First-principles data

## Cu₂CaO₄ (I4₁/a, #88)
HSEsol results
atomic volume: 10.6 A^3/atom

## Ti₂SiC MAX phase
r2SCAN results
atomic volume: 12.9 A^3/atom

## CrTaMo2O10 (P4/n)
r2SCAN+U results
atomic volume: 13.1 A^3/atom

## VHf₆Mg₆NaB₂₈ (P6/m, #175)
r2SCAN results
atomic volume: 9.8 A^3/atom

## Ir₁₆Si₉ (Fm3̄m, #225)
PBEsol results
atomic volume: 14.3 A^3/atom

## GaBe₂PN₄ (I4̄, #82), spin polarisation off
r2SCAN results
atomic volume: 8.6 A^3/atom

## Sn₃Zr₆C₄ (P6₃/mmc, #194)
r2SCAN results
atomic volume: 17.1 A^3/atom

## GdAg7GaV7F48 (Cm)
r2SCAN results
atomic volume: 14.8 A^3/atom